Computed values

When Ti substituting for V (site 1 of 5) in V11Ru (C2/m) (1 in 22) is calculated with PBEsol, the ΔE_sub is 0.3 eV.
When Co_Sn in alpha-Sn (Fd-3m, cubic) (site fraction 1/32) is calculated with HSE06 (remark: doubtful: it includes the strain energy of another functional's geometry), the ΔE_sub is 1.6 eV.
We ran PBEsol on Ga substituting for Pt (4-fold site) in La2IrPt3Si4 (P-4m2) (1 in 12) and found that its ΔE_sub is 1.4 eV.
We ran r2SCAN-L on S_As (next to 3 Ga and 1 In) in As2GaIn (Pmm2, orthorhombic) (site fraction 1/12) (remark: doubtful: it includes the strain energy of another functional's geometry) and found that its ΔE_sub is 0.2 eV.
We ran HSE06 on Hg_Na in As3Be4Na (P4/mmm, tetragonal) (site fraction 1/8) and found that its ΔE_sub is 2.2 eV.
When Li_Ge (site 2 of 2) in Ge2O6TiZr (R3m, rhombohedral) (site fraction 1/6) is calculated with r2SCAN, the ΔE_sub is -0.6 eV.
We ran GAM on Zn_In (site 2 of 5) in AlAs4In5Sb2 (P3m1, trigonal) (site fraction 1/15) and found that its ΔE_sub is 0.5 eV.
We ran rev-vdW-DF2 on Sb_Bi (site 2 of 2) in BiO6Sr3 (R-3, rhombohedral) (site fraction 1/4) and found that its ΔE_sub is -1.5 eV.